NiMnZr8 (C2/m, no. 12), -1.5% uniaxial strain along [010] by r2SCAN meta-GGA → a-axis length 11.40 Å, cell length b 3.218 Å, c 11.07 Å, volumetric mass density 6.898 g/cm3, average nearest-neighbor distance 2.750 Å, distance from manganese to the closest atom in its first coordination shell 2.672 Å
TcRb3O4 (I-42m, no. 121) by RS-DDH → calculated VBM–CBM gap 3.38 eV
Hg2Cd4SeTe5 (Cm, no. 8), at 1 GPa by WC → calculated E_g^dir 0.153 eV
Al2InB2Sb4P (Imm2, no. 44) by MACE-MPA-0 (machine-learned potential) (remark: without LO-TO splitting) → maximum zone-center phonon frequency (no LO-TO splitting) 440 cm-1
GaInAg2O4 (P-3m1, no. 164) by HSE06 hybrid DFT → formation enthalpy -1.17 eV per atom
Li2CuPS4 (I-42m) by WC → m_e* 0.49 m0
Ni3CoHf2Si4 (Cm, no. 8) by DFT (PBEsol) → cell volume per atom 13.2 Å^3/atom
TiHf2Zr3Ge2P (Ama2, no. 40) by DFT (PBEsol) → cell volume per atom 18.2 Å^3/atom
CuPtNi2Al2 (Amm2) by PET-OMat-S (machine-learned potential) (remark: without LO-TO splitting) → maximum zone-center phonon frequency (no LO-TO splitting) 344 cm-1
Re2SnS5Te (P3m1, no. 156) by MS2 → DOS within ~0.2 eV of E_F 0.595 states/eV per atom
C18H10Cl2O2Se2 (P-1, no. 2), at 2 GPa by rVV10 → m_e* 3.82 m0
WPO4F (C2/c, no. 15), +2% biaxial strain in the (001) plane, other dimensions held by PET-OMat-S (machine-learned potential) → strain energy E_s 6.092 meV per atom, average in-plane stress (tensile positive) 3.481 GPa
SnSi3Se8 (C2) by DFT (PBEsol) → cell volume per atom 26.9 Å^3/atom
AuNaCaGeS4 (C2, no. 5) by mBEEF (remark: doubtful) → m_e* 0.69 m0
Zr3HfSe6Te2 (P3m1, no. 156), at 1.5 GPa by HSE06+D3(BJ) → DOS within ~0.4 eV of E_F 0.128 states/eV per atom
PO2 (P21/c) by HSE06+BSE → binding energy of the lowest zero-momentum exciton 1.431 eV, energy of the first bright exciton 4.867 eV, n(589 nm) with excitonic effects 1.859